Task: estimate the vdW-DF2 result for a neutral native C interstitial in yttrium platinum borocarbide (YPt$_{2}$B$_{2}$C) [No. 139] (30-atom cell).
Answer: D(E) averaged from about 0.4 eV below to about 0.4 eV above E$_{F}$ 0.288 states/eV per atom

Task: estimate the HSE06 result for Hf at the W position (site 1 of 2) in tantalum tungsten molybdenum phosphide Ta$_{2}$W$_{2}$Mo$_{3}$P$_{7}$ [No. 156] (1 in 8).
Answer: D(E) averaged from about 0.4 eV below to about 0.4 eV above E$_{F}$ 0.266 states/eV per atom